When the strontium beryllium carbide SrBeC4 (R32) is calculated with HSE06, the calculated bandgap is 4.52 eV. We ran r2SCAN on LaCl2F (C2/c) (nonmagnetic calculation) and found that its calculated bandgap is 4.86 eV.